## low-density non-crystalline InGaZnO4 (mass density 5.24 g/cm³), O atom (bonded to 1 In, 1 Ga and 1 Zn at 1.84 to 2.08 Å), defect-free, quenched sample 6
DFT (r2SCAN) results
remark: such values missed their lab check; a learned potential made the glass
electric quadrupole coupling constant C_Q of the O-17 nucleus: 4.91 MHz
EFG tensor asymmetry: 0.68